Ge4As2S in R-3m
functional: r2SCAN+rVV10
E_f: 0.1 eV per atom

Zn2HfSnW2O12 in P21212
functional: r2SCANh
calculated band gap: 4.5 eV

Ca3 Mo1 O5 in P21/c, No. 14
functional: DFT-r2SCAN
E_f: -2.8 eV per atom

Ni4 P2 Sc1 in R-3m, No. 166, (0001) slab, no spin
functional: DFT-r2SCAN
workfunction: 4.4 eV